DFT results

We ran r²SCAN+rVV10 on Fe/AlN(10-10) (single adatom, bare surface) (remark: this method missed its lab check on barriers) and found that its hopping diffusion barrier in the second easiest direction is 1.351 eV.